compound & symmetry & system & method & remark & result \\
\hline
hafnium carbide (HfC) & No. 225 & Ni diffusion via vacancies, on Hf's site, paired with a vacancy of Hf & RPBE on r²SCAN geometries & not checked against measurements; a lower path may be missing; activation energies built on it missed their lab check & migration barrier in all three dimensions 4.61 eV; peak energy of the highest impurity–vacancy exchange step, measured from the most strongly bound impurity–vacancy pair 3.20 eV \\
diffusion of the pair of substitutional Mn and a vacancy on Ni sites along the Σ3 (111)[1-10] symmetric tilt grain boundary in CsCl-type NiAl & - & - & RPBE & not checked against measurements; a path might leave an antisite behind; a lower path may exist & migration energy barrier in the [1-10] direction 1.89 eV; migration energy barrier in the [11-2] direction 1.89 eV; lowest activation energy for migration along the boundary minus that in the bulk -0.51 eV; migration barrier in the easiest direction minus the bulk's, plus the segregation energy -0.90 eV \\
tantalum nitride (TaN) & No. 187 & Rh diffusion via vacancies, on N's site, paired with a vacancy of N & RPBE on r²SCAN geometries & not checked against measurements; activation energies built on it missed their lab check & migration energy in the (001) plane 3.73 eV; upper bound on the migration barrier for three-dimensional diffusion 4.19 eV; peak energy of the highest impurity–vacancy exchange step, measured from the most strongly bound impurity–vacancy pair 3.73 eV \\
zirconium nitride (ZrN) & No. 225 & La diffusion via vacancies, on Zr's site, paired with a vacancy of Zr & PBEsol on r²SCAN geometries & not checked against measurements; activation energies built on it missed their lab check & migration barrier in all three dimensions 4.34 eV; peak energy of the highest impurity–vacancy exchange step, measured from the most strongly bound impurity–vacancy pair 3.29 eV \\
rhenium (Re) & No. 194 & vanadium diffusion via vacancies, on Re's site, paired with a vacancy of Re & PBEsol on r²SCAN geometries & not checked against measurements & migration barrier in all three dimensions 1.56 eV; peak energy of the highest impurity–vacancy exchange step, measured from the most strongly bound impurity–vacancy pair 0.70 eV; Eb(solute–vacancy), with Eb > 0 for attraction 0.12 eV \\
RuTi & No. 221 & Fe diffusion via vacancies, on Ti's site, paired with a vacancy of Ti & optB86b-vdW on r²SCAN geometries & not checked against measurements; an upper bound; activation energies built on it missed their lab check & migration barrier in all three dimensions 2.58 eV; peak energy of the highest impurity–vacancy exchange step, measured from the most strongly bound impurity–vacancy pair 2.32 eV \\
molybdenum disilicide (MoSi2) & No. 139 & Y diffusion via vacancies, on Mo's site, paired with a vacancy of Mo & PBEsol on r²SCAN geometries & not checked against measurements; an upper bound; activation energies built on it missed their lab check & migration energy in the (001) plane 5.84 eV; upper bound on the migration barrier for three-dimensional diffusion 8.63 eV; peak energy of the highest impurity–vacancy exchange step, measured from the most strongly bound impurity–vacancy pair 5.84 eV \\
titanium nitride (TiN) & No. 225 & Be diffusion via vacancies, on N's site, paired with a vacancy of N & optB86b-vdW on r²SCAN geometries & not checked against measurements; activation energies built on it missed their lab check & migration barrier in all three dimensions 2.26 eV; peak energy of the highest impurity–vacancy exchange step, measured from the most strongly bound impurity–vacancy pair 2.04 eV \\
diffusion of the pair of substitutional Al and a vacancy on Ti sites along the (011) twin boundary in C54 TiSi2 & - & with a the shortest axis and c the longest & DFT (PBEsol) & not checked against measurements & migration energy barrier in the [01-1] direction 2.96 eV \\
RuSi & Pm-3m & In migration by the vacancy mechanism, on Ru's site, paired with a vacancy of Ru & PBEsol on r²SCAN geometries & not checked against measurements; activation energies built on it missed their lab check & migration barrier in all three dimensions 3.57 eV; peak energy of the highest impurity–vacancy exchange step, measured from the most strongly bound impurity–vacancy pair 3.57 eV \\
vanadium nitride (VN) & No. 187 & Sc diffusion via vacancies, on V's site, paired with a vacancy of V & PBEsol on r²SCAN geometries & not checked against measurements; a structure wasn't relaxed in its final electronic state; activation energies built on it missed their lab check & migration energy in the (001) plane 2.73 eV; upper bound on the migration barrier for three-dimensional diffusion 2.94 eV; peak energy of the highest impurity–vacancy exchange step, measured from the most strongly bound impurity–vacancy pair 1.35 eV \\
ScAl & Pm-3m & Li migration by the vacancy mechanism, on Al's site, paired with a vacancy of Al & DFT (r2SCAN) & not checked against measurements; the whole cell distorts, so it may depend on the cell's size; an upper bound; activation energies built on it missed their lab check & migration barrier in all three dimensions 2.90 eV; peak energy of the highest impurity–vacancy exchange step, measured from the most strongly bound impurity–vacancy pair 1.91 eV \\